* rhodochrosite (manganese(II) carbonate), (10$\bar{1}$0) in-plane biaxial strain of -1.5%, no out-of-plane cell relaxation: LDA+U maximum spin magnetic moment on a single atom 4.565 μB [experiment: unstrained MnCO3 (calcite, R-3c): ordered moment = 5 μB (for Mn)]
* O3-NaRuO$_{2}$, uniaxial strain ∥ [0001]: -1.5%: PBE (remark: without LO-TO splitting) highest phonon wavenumber at q = 0 (without LO–TO splitting) 464 cm⁻¹
* MgPbF$_{6}$ (P4/mmm, no. 123): PBE+D3(BJ) mass density 3.920 g cm⁻³, nearest-neighbor distance averaged over all atoms 2.081 Å, a-axis length 4.218 Å, c-axis lattice parameter 8.225 Å, mean distance d$_{avg}$ of the 6 nearest atoms from the Mg site 2.089 Å
* Ga$_{3}$N$_{2}$As (Imm2, no. 44): PET-OMat-S (machine-learned potential) volume 15.0 Å3/atom
* 6H-SiC (P63mc): r²SCAN calculated minimum direct energy gap 3.563 eV [experiment: SiC (cubic, F-43m): smallest direct gap = 6.0 eV (300 K)]
* cupric sulfide (Pmmn, no. 59): r2SCAN+D3(BJ) formation energy per atom -0.03 eV per atom [experiment: CuS (P63/mmc): formation enthalpy = -53.1 kJ/mol (298 K)]
* CuPt-ordered In$_{0.5}$Ga$_{0.5}$Sb, uniaxial strain ∥ [0001]: +2.4%: SevenNet-0 (machine-learned potential) volume 33.5 Å3/atom
* Ba$_{3}$Fe$_{2}$O$_{5}$Te (P4/mmm, no. 123): PBEsol magnetization M 0.74 μB/atom